Simulation summary

RbK₃SeSO₆ (P3m1, trigonal) | hybrid DFT (HSE06) (remark: doubtful: it includes the strain energy of another functional's geometry) | energy of mixing from K4SeSO6 and Rb4SeSO6 in the P3m1 structure: 20.39 meV/atom